Calculated properties

At the r²SCAN+rVV10 level, monoclinic BaLaAlS4 in P21/m shows an electron band mass of 0.72 m_e.
According to r2SCAN, tetragonal LaRhGa4Ge2 in P4/mmm has a main component Vzz of the EFG tensor at La of 1.76 ×10²¹ V/m², a La-site field-gradient asymmetry parameter of 0.00, a magnitude of CQ(La) of 8.79 MHz, a maximum lanthanum nuclear quadrupole resonance (NQR) frequency of 1.88 MHz, a main component Vzz of the EFG tensor at Rh of 0.59 ×10²¹ V/m² and a Rh-site field-gradient asymmetry parameter of 0.00.